Simulation summary

Task: estimate the DFT-HSE06 result for Pt on Si's site next to interstitial Li in diamond cubic Si (Fd-3m) (charge 0, spin 1/2, about C1 symmetry, nucleus: Li with 9 Si at 2.44 to 2.76 Å and 1 Pt at 2.50 Å, part of the defect, 2.5 Å from the atom with the most spin) (remark: the ground state is unsure).
Answer: principal ⁷Li hyperfine value (smallest in size) -0.09 MHz, principal ⁷Li hyperfine value (middle in size) 0.39 MHz and principal ⁷Li hyperfine value (largest in size) -1.61 MHz

Q: What does DFT-HSE06 give for a vacancy–Li defect pair (Va_{N}–Li_{Ga}) in wurtzite gallium nitride (P63mc, No. 186) (charge 0, spin 1/2, about Cs symmetry, nucleus: Li with 3 N at 1.95 to 1.96 Å, part of the defect, 3.51 Å from the atom with the most spin) (remark: this charge is never the stable one)?
A: The principal ⁷Li hyperfine value (smallest in size) is 1.31 MHz, the principal ⁷Li hyperfine value (middle in size) is -2.25 MHz and the principal ⁷Li hyperfine value (largest in size) is -2.25 MHz.